DFT results

r2SCAN run on monoclinic HfO2 (P21/c), Nb on Hf's site next to Sr on Hf's site, in its lowest form at each charge (remark: not checked against measurements) finished: P_min (q = -1, EF at VBM), lowest principal value of the elastic dipole tensor Pij (P > 0 for expansion) = 7.5 eV, second-largest principal value of the elastic dipole tensor Pij at q = -1 with the Fermi level at the valence band edge (positive sign for expansion) = 14.0 eV, maximum eigenvalue of the elastic dipole tensor Pij for q = -1 and EF = E_VBM (positive = expansive) = 19.2 eV
HSE06 run on 4H-SiC, P on the C site neighboring Ti on the Si site, lowest-energy configuration for each charge state (remark: not checked against measurements) finished: algebraically smallest eigenvalue of Pij, the elastic dipole tensor, in the 0 charge state (positive if the crystal expands) = 13.6 eV, middle principal value of the elastic dipole tensor Pij at q = 0 (positive = expands the crystal) = 28.6 eV, largest eigenvalue of the defect force-dipole tensor at charge 0 (positive when the defect expands the lattice) = 30.5 eV